Computed values

Q: What does AM05 give for Ti2GeSi (space group Amm2)?
A: The volume per atom is 16.8 A^3/atom.

Q: What does EAM (force field) give for TiCoAgCu (space group F-43m) (remark: without LO-TO splitting)?
A: The highest phonon wavenumber at q = 0 (without LO–TO splitting) is 248 1/cm.

Task: estimate the PET-OMat-S (machine-learned potential) result for ZrAuAl (space group F-43m).
Answer: frequency of the lowest Γ-point optical mode (negative values denote imaginary frequencies) 182.0 1/cm

Task: estimate the r2SCAN-L result for TiAgCu4 (space group F-43m).
Answer: volume per atom 13.4 A^3/atom

Q: What does r2SCAN+D3(BJ)-ATM give for KCuTe (space group Cmcm)?
A: The frequency of the lowest Γ-point optical mode (negative values denote imaginary frequencies) is 13.40 1/cm, the orientationally averaged electronic relative permittivity εr,∞ is 3.990 and the mean long-wavelength refractive index is 1.997.

Q: What does GGA-PBEsol give for ZnSc2SnN4 (space group I-4) (keeping the ZnAl2SnN4 lattice) (remark: without LO-TO splitting)?
A: The highest phonon wavenumber at q = 0 (without LO–TO splitting) is 741 1/cm.

Q: What does PET-OMat-S (machine-learned potential) give for Sc2SeS (space group R-3m)?
A: The volume per atom is 19.2 A^3/atom.

Q: What does r²SCAN give for ZnAlInTiO6 (space group R3)?
A: The volume per atom is 10.5 A^3/atom.